Calculated properties

hydroxylated m-ZrO2(-111) with 4.5 × 10¹⁴ bridging OH/cm², reaction O-H* + Si(nPr)(OMe)3 → O-Si(nPr)(OMe)2* + MeOH (Si(nPr)(OMe)3 = trimethoxy(propyl)silane), cell footprint 1.33 nm², gas pressure set to 10 Pa
functional: transition-state theory on ωB97M-V//r2SCAN+rVV10
remark: r2SCAN+rVV10 missed its lab check on sticking probabilities; includes a rearrangement of the surface
log10 of net reaction events per site per second at 150 °C, disregarding competing reactions: 4.3
log10 of net reaction events per site per second at 250 °C, disregarding competing reactions: 4.3
log10 of net reaction events per site per second at 350 °C, disregarding competing reactions: 4.2
log10 of net reaction events per site per second at 450 °C, disregarding competing reactions: 4.2

Si(111):H with one H per top Si, etch step (*Si)3SiF + H2O2(g) → (*Si)2SiF(OH) + *Si(OH) (H2O2 breaking the Si-Si back bond), in-plane supercell area: 1.15 nm2
functional: r2SCAN+rVV10
remark: not checked against measurements
ΔE from the separated reactants to the product: -3.77 eV